At the PBEsol level, substitutional S on Al sites at the RuAl(110)/TiN(111) interface (Ti-terminated TiN) (one solute atom per 1.64 nm², matched at 13:21 surface cells, rotated by 11.3°, TiN strained by 1.7% and -1.2%) (remark: the same calculation in r2SCAN missed its lab check; an idealized interface, with no sites tried inside the TiN; the conductor would break within itself first) shows a Rice-Wang ΔW_sep per solute, solute retained on the cleaved TiN surface (< 0 embrittling) of -0.08 eV. At the RPBE level, tantalum impurity at the CSL Σ5 (310)[001] symmetric tilt boundary in fcc copper (one solute atom per 0.81 nm²) (remark: only its sign in r2SCAN was checked against measurements) shows a Rice-Wang change in work of separation per solute atom, solute at its most stable site on either fracture surface (negative if embrittling) of 0.50 eV. According to RPBE, fluorine at the coincidence interface of iridium (111) with silicon-terminated 3C-SiC(111) (one solute atom per 0.77 nm², matched at 4:3 surface cells, rotated by 30°, SiC strained by 1.9% and 1.9%) (remark: the same calculation in r2SCAN missed its lab check; an idealized interface, with no sites tried inside the SiC; the conductor would break within itself first; includes a transfer of charge that parted faces wouldn't have) has a Rice-Wang ΔW_sep per solute, solute retained on the cleaved SiC surface (< 0 embrittling) of -4.85 eV. At the r2SCAN level, C54 TiSi2 with Mn substituted on Si sites at the (011) twin boundary (one solute atom per 1.13 nm², with a the shortest axis and c the longest) (remark: not checked against measurements; the fracture surfaces are metastable) shows a Rice-Wang change in work of separation per solute atom, solute at its most stable site on either fracture surface (negative if embrittling) of -0.97 eV, an areal change in separation energy caused by the solute, for the most favorable site on either fracture surface of -0.14 J m-2 and a fracture-surface segregation energy, lowest over the sites of both surfaces, relative to substitutional solute in bulk TiSi2 (negative = attractive) of -1.28 eV. According to RPBE, Ti solute at the Ru(0001)∥bcc-Ta(110) CSL interface (one solute atom per 0.76 nm², matched at 6:5 surface cells, rotated by 19.5°, Ta strained by 0.2% and -1.8%) (remark: the same calculation in r2SCAN missed its lab check; an idealized interface, with no sites tried inside the Ta; the conductor would break within itself first) has a Rice-Wang ΔW_sep per solute, solute retained on the cleaved Ru surface (< 0 embrittling) of -0.21 eV. At the PBEsol level, the RuAl(110)/Ti(0001) coincidence interface containing interstitial oxygen (one solute atom per 1.26 nm², matched at 10:18 surface cells, rotated by 5.3°, Ti strained by -2.2% and -4.2%) (remark: the same calculation in r2SCAN missed its lab check; an idealized interface, with no sites tried inside the Ti; a lower, rearranged form isn't counted; the conductor would break within itself first) shows a Rice-Wang ΔW_sep per solute, solute retained on the cleaved Ti surface (< 0 embrittling) of -1.52 eV. At the PBEsol level, interstitial C at the Σ11 (113)[1-10] symmetric tilt grain boundary in fluorite CoSi2 (one solute atom per 0.94 nm²) (remark: not checked against measurements; the fracture surfaces are metastable) shows a Rice-Wang change in work of separation per solute atom, solute at its most stable site on either fracture surface (negative if embrittling) of -0.56 eV. At the PBEsol level, Cl on an Al site at the Σ5 (310)[001] symmetric tilt grain boundary of θ-phase CuAl2 (1 solute atom per 0.91 nm²) (remark: not checked against measurements) shows a Rice-Wang change in work of separation per solute atom, solute at its most stable site on either fracture surface (negative if embrittling) of -1.82 eV. At the r2SCAN level, F segregated to the coincidence interface between Ir(111) and Ti(0001) (one solute atom per 1.02 nm², matched at 16:13 surface cells, rotated by 13.9°, Ti strained by 2.7% and 2.7%) (remark: this method missed its lab check; an idealized interface, with no sites tried inside the Ti; the interface's composition is only metastable; a lower structure may exist; a lower, rearranged form isn't counted; the conductor would break within itself first) shows a Rice-Wang ΔW_sep per solute, solute retained on the cleaved Ti surface (< 0 embrittling) of -1.94 eV and a change in work of separation per unit area (solute on the Ti fracture surface) of -0.30 J m-2. At the RPBE level, interfacial O at coincident Ru(0001)/TaN(0001) (WC type, Ta-terminated) (one solute atom per 1.01 nm², matched at 16:13 surface cells, rotated by 13.9°, TaN strained by 2.2% and 2.2%) (remark: the same calculation in r2SCAN missed its lab check; an idealized interface, with no sites tried inside the TaN; the conductor would break within itself first) shows a Rice-Wang ΔW_sep per solute, solute retained on the cleaved TaN surface (< 0 embrittling) of -3.16 eV. According to RPBE, Ag substituting for Ni at the Σ5 (310)[001] symmetric tilt grain boundary in NiAl with the CsCl structure (one solute atom per 0.78 nm²) (remark: not checked against measurements) has a Rice-Wang embrittlement energy per solute atom, signed negative for embrittlers and positive for cohesion enhancers, solute not redistributed after cleavage of -0.44 eV. At the RPBE level, interstitial B at the coincidence interface of B20 CoSi(001) with O-terminated α-quartz SiO2(0001) (one solute atom per 1.54 nm², matched at 8:7 surface cells, rotated by 0°, SiO2 strained by 2.9% and 1.8%) (remark: the same calculation in r2SCAN missed its lab check; an idealized interface, with no sites tried inside the SiO2; the partner has distorted; the host has moments that may be an artifact; the interface was relaxed in a higher electronic state; the conductor would break within itself first; the fracture surfaces are metastable; the bare oxygen-rich face may have a lower form) shows a Rice-Wang ΔW_sep per solute, solute retained on the cleaved CoSi surface (< 0 embrittling) of 0.36 eV. According to r2SCAN, Pd segregated to the coincidence interface between Cu(111) and Ru(0001) (one solute atom per 0.72 nm², matched at 13:12 surface cells, rotated by 16.1°, Ru strained by -2.7% and -2.7%) (remark: this method missed its lab check; an idealized interface, with no sites tried inside the Ru; the conductor would break within itself first) has a Rice-Wang ΔW_sep per solute, solute retained on the cleaved Ru surface (< 0 embrittling) of 0.65 eV and a change in work of separation per unit area (solute on the Ru fracture surface) of 0.14 J m-2. According to RPBE, B solute at the Rh(111)∥bcc-Ta(110) CSL interface (one solute atom per 0.75 nm², matched at 6:5 surface cells, rotated by 19.5°, Ta strained by -0.4% and -2.4%) (remark: the same calculation in r2SCAN missed its lab check; an idealized interface, with no sites tried inside the Ta; the conductor would break within itself first) has a Rice-Wang ΔW_sep per solute, solute retained on the cleaved Rh surface (< 0 embrittling) of -0.01 eV. According to r2SCAN, Cl substituting for Mo at the coincidence interface of tetragonal MoSi2(110) with β-Si3N4(0001) (one solute atom per 0.53 nm², matched at 3:1 surface cells, rotated by 29.9°, Si3N4 strained by 3.1% and 2.8%) (remark: this method missed its lab check; an idealized interface, with no sites tried inside the Si3N4; the fracture surfaces are metastable) has a Rice-Wang ΔW_sep per solute, solute retained on the cleaved MoSi2 surface (< 0 embrittling) of -0.96 eV and a ΔW_sep/A, solute on the MoSi2 fracture surface of -0.29 J m-2. At the rev-vdW-DF2 level, C at the coincidence interface between Cu(111) and bilayer graphene (one solute atom per 0.66 nm², matched at 12:13 surface cells, rotated by 16.1°, graphene strained by -1.5% and -1.5%) (remark: the same calculation in r2SCAN missed its lab check; an idealized interface, with no sites tried inside the graphene) shows a Rice–Wang ΔW_sep per solute atom (solute on the graphene fracture surface, < 0 if embrittling) of 4.10 eV.